First-principles data

Ga2AsP(001) contacted by Tb
functional: r²SCAN with HSE06 band edges
remark: this method failed a lab check: a barrier's change between two contacts on one III–V crystal; this method failed a lab check: a barrier's change between two nitrides or other such compounds on Si or Ge; 4f levels left out
electron barrier: 0.56 eV
hole barrier: 1.24 eV

La2O3(0001) (P-3m1) on Lu2SiO5(10-1) (C2/c)
functional: r²SCAN+rVV10
work of separation: 1.31 J/m²
shortest distance across: 2.06 Å
interface dipole: -1.25 eV

P41212 SiO2(100) on Pm-3m FeCo(110)
functional: r²SCAN+rVV10
remark: an idealized interface; this method failed its lab check
inverse interface capacitance with frozen ions: -1.6 m²/F
added equivalent oxide thickness with frozen ions: -0.6 Å

Ni2Si(100) (Pnma) on SrZnF4(112) (I41/a)
functional: r²SCAN+rVV10
shortest distance across: 1.90 Å
interface dipole: 0.50 eV

SrSnO3/Ca0.5Pb0.5SnO3 heterojunction grown on SrSnO3(001)
functional: a dielectric-dependent hybrid + spin-orbit coupling
hole barrier from the first layer into the second: -1.318 eV
calculated first layer's gap: 4.281 eV
calculated second layer's gap: 3.274 eV

LaBi(100) (Fm-3m) on a KLaTe2(10-14) (R-3m) substrate
functional: r²SCAN+rVV10 with HSE06 band edges
remark: this method failed a lab check: a barrier's change between two metals on one substrate
electron barrier: 0.59 eV
hole barrier: 1.37 eV

SrTe(100) (Fm-3m) grown on MoSe2(0001) (P63/mmc)
functional: r²SCAN+rVV10 with HSE06 band edges
valence offset (film less substrate): 0.55 eV
conduction offset (film less substrate): 1.35 eV

R-3m MoB2(10-11) on Fm-3m ScSb(100)
functional: r²SCAN+rVV10
work of separation: 2.52 J/m²
shortest distance across: 2.36 Å
contact potential: 0.11 eV

2L-LuAgP2Se6
functional: r²SCAN+rVV10
remark: this method failed a lab check: work of separation
work of separation: 0.255 J/m²

Pnma Sb2Se3(100) on F-43m ScAuSn(110)
functional: r²SCAN+rVV10 with HSE06 band edges
valence offset (film less substrate): -1.09 eV
conduction offset (film less substrate): 0.09 eV

CuCl(110) (F-43m) on TiS2(0001) (P-3m1)
functional: r²SCAN+rVV10
work of separation: 0.44 J/m²
shortest distance across: 2.20 Å
interface dipole: -1.02 eV

TiAl(001) (P4/mmm) on CaHBr(001) (P4/nmm)
functional: r²SCAN+rVV10
remark: this method failed a lab check: work of separation
work of separation: 0.68 J/m²

C replacing Si at the interface between C49-TiSi2(021) and Si(110), 2D concentration of 1.19×10¹⁴ atoms per cm²
functional: HSE
remark: the contact is strongly strained; an idealized interface; the same calculation in r2SCAN failed its lab check
energy relative to the main interface site (in place of Si, in the interior of Si): 0.94 eV
energy relative to the main interface site (in place of Si, in the third atomic layer of Si): 0.60 eV
energy relative to the main interface site (in place of Si, in the second atomic layer of Si): 0.00 eV
energy relative to the main interface site (in place of Si, in the first atomic layer of Si): 0.19 eV
energy relative to the main interface site (in place of Si, in the interior of C49-TiSi2): 1.77 eV

C54-TiSi2(010) contact on Si(001) with Sn_Si at the interface, 2D concentration of 1.35×10¹⁴ atoms per cm²
functional: HSE
remark: an idealized interface; the same calculation in r2SCAN failed its lab check
electron barrier: 0.36 eV
hole barrier: 0.79 eV

R-3m AgInO2(01-12) on P42/mnm GeO2(100)
functional: r²SCAN+rVV10 with HSE06 band edges
valence offset (film less substrate): 1.66 eV
conduction offset (film less substrate): -0.47 eV

CuAl(11-2) (C2/m) on a CuInS2(101) (I-42d) substrate
functional: r²SCAN+rVV10 with HSE06 band edges
remark: this method failed a lab check: a barrier's change between two metals on one substrate
electron barrier: 0.06 eV
hole barrier: 1.13 eV

CdMgS (75% Cd)/HgZnS (25% Hg) heterojunction grown on GaAs(001)
functional: HSE06 + spin-orbit coupling
electron barrier from the first layer into the second: 0.020 eV
hole barrier from the first layer into the second: -0.438 eV
calculated first layer's gap: 2.565 eV
calculated second layer's gap: 2.147 eV

PtTe2 monolayer/Co(10-10) interface
functional: r²SCAN+rVV10 with HSE06 band edges
remark: this method failed a lab check: a barrier's change between two contacts, against spectra
electron barrier: 0.928 eV
hole barrier: -0.277 eV

In0.4375Al0.375Ga0.1875P/InAlAs (25% In) heterojunction grown on GaAs(001)
functional: HSE06 + spin-orbit coupling
hole barrier from the first layer into the second: -0.394 eV
calculated second layer's gap: 1.791 eV

HfMo2(100) (Fd-3m) on CaGeN2(001) (I-42d)
functional: r²SCAN+rVV10
shortest distance across: 2.11 Å
interface dipole: 0.74 eV

PtSb(10-10) (P63/mmc) on KHoS2(10-14) (R-3m)
functional: r²SCAN+rVV10
shortest distance across: 2.52 Å
interface dipole: 1.13 eV

NbZr on amorphous SiO2
functional: r²SCAN with HSE06 band edges
remark: a learned potential made the glass; doubtful
hole barrier: 5.432 eV

AlGaN2(000-1) contacted by V3Pd
functional: r²SCAN with HSE06 band edges
remark: this method failed its lab check
electron barrier: 1.89 eV
hole barrier: 2.29 eV

β-Ga2O3(100) contacted by Cr3Ge
functional: r²SCAN
interface energy: 2.14 J/m²